First-principles data

The (001) surface of hafnium tantalum telluride (HfTaTe) in P4/nmm, tetragonal was studied in r2SCAN+rVV10, where its surface energy equals 0.24 J/m2.
Within r2SCAN, the (0001) surface of titanium platinum carbide (Ti₉Pt₂C₈) in R3̄m, rhombohedral is found to have a surface energy of 1.03 J/m2.
Within r2SCAN, the (211) surface of RbBa₇Sc₄Nb₄O₂₄ in P4̄3m, cubic is found to have a surface energy of 1.30 J/m2.
The (112̄0) surface of CaZrO₃ (calcium zirconate) in R3c, rhombohedral was studied in r2SCAN, where its surface energy equals 1.37 J/m2.
The (211) surface of Sc4Hf3ZrFe16 in P-43m was studied in r2SCAN, where its surface energy equals 2.36 J/m2.
The (111) surface of gamma′-trinickel aluminide in Pm3̄m, cubic was studied in r2SCAN, where its surface energy equals 2.12 J/m2.
The (012̄) surface of cesium thallium lead bromide (Cs₆TlPb₅Br₁₈) in P1̄, triclinic was studied in r2SCAN+rVV10 (remark: perhaps lowered by a distortion), where its surface energy equals 0.24 J/m2.
The (101̄7) surface of indium bismuth telluride (In₂BiTe) in R3̄m, rhombohedral was studied in r2SCAN+rVV10, where its surface energy equals 0.48 J/m2.
Within r2SCAN, the (011̄5) surface of strontium lead vanadium oxide (SrPb₂V₂O₈) in R3̄m, rhombohedral (remark: perhaps lowered by a distortion) is found to have a surface energy of 0.42 J/m2.
The (001) surface of V₃Ni₁₀Al intermetallic in C2/m, monoclinic was studied in r2SCAN, where its surface energy equals 2.14 J/m2.
The (115) surface of barium copper phosphide (BaCu₂P₄) in Fddd, orthorhombic was studied in r2SCAN, where its surface energy equals 0.64 J/m2.
Within r2SCAN, the (022̄1) surface of Bi₂(CN₂)₃ in R3̄c, rhombohedral (remark: perhaps lowered by a distortion) is found to have a surface energy of 0.27 J/m2.
The (201) surface of CaSc2ThHfN5 in Cm was studied in r2SCAN, where its surface energy equals 1.32 J/m2.
Within r2SCAN, the (111) surface of Lu₂P₃N₇ in P4̄2₁m, tetragonal (remark: may be polar) is found to have a surface energy of 2.17 J/m2.
Within r2SCAN, the (210) surface of calcium bismuth oxide (Ca₂Bi₂O₇) in Pnma, orthorhombic (remark: may be polar) is found to have a surface energy of 0.99 J/m2.
Within r2SCAN+rVV10, the (107) surface of yttrium tungsten oxide (Y₂W₅O₂) in I4/mmm, tetragonal is found to have a surface energy of 2.83 J/m2.
The (202̄1) surface of RuIr₂Zn₉ intermetallic in P6₃/mmc, hexagonal was studied in r2SCAN, where its surface energy equals 1.28 J/m2.
The (1-11) surface of Cu2Mo4O13 in P-1 was studied in r2SCAN, where its surface energy equals 0.45 J/m2.
Within r2SCAN+rVV10, the (0001) surface of HfBe₂ intermetallic in P6/mmm, hexagonal is found to have a surface energy of 2.69 J/m2.
Within r2SCAN, the (101̄3) surface of BaPtAl intermetallic in P6̄m2, hexagonal is found to have a surface energy of 0.67 J/m2.
The (101̄0) surface of MoO₃ (molybdenum trioxide) in P6₃/m, hexagonal was studied in r2SCAN, where its surface energy equals 0.22 J/m2.
The (001) surface of tetragonal lithium indium oxide was studied in r2SCAN, where its surface energy equals 0.95 J/m2.
Within r2SCAN, the (110) surface of CsBaSrLaMg₈Al₈N₁₆ in I4̄, tetragonal (remark: may be polar) is found to have a surface energy of 1.52 J/m2.
The (10-11) surface of LiSc6RuI12 in R-3 was studied in r2SCAN+rVV10, where its surface energy equals 0.23 J/m2.